AgCo₃ [Pmmm, #47], under biaxial strain of +3% in the (001) plane | DFT-PBE | density of electronic states g(E) within roughly 0.2 eV on either side of the Fermi level: 1.044 states/eV per atom | average vF: 2.950 10⁵ m/s | spin polarization ratio near the Fermi energy: -70.91 % | largest atomic spin magnetic moment: 1.751 μB